Calculated properties

Formula  Case  Functional  Remark  Shortest bond from adsorbate O to surface Ta [Å]
methanol on clean Ta(110)  coverage 0.81 per nm², intact  vdW-DF2  at best metastable, as a reacted form is lower in r2SCAN+rVV10  2.51
distorted cubic TaN(100), bare, with adsorbed O₃  coverage 0.65 per nm², intact  rev-vdW-DF2  the thin slab distorts; the surface is metastable, as it has a lower form; at best metastable, as a reacted form is lower in r2SCAN+rVV10  1.94